Calculated properties

(010) ordered Hf0.5Zr0.5O2 surface (Pc), 5.2 Å thick layer / r²SCAN / γ_surf: 1.3 J/m2
ordered GeTe0.25Se0.75 (R3m), Sb replacing Te, 1 in every 4 substituted / AM05 / theoretical energy gap between occupied and unoccupied states: 0.000 eV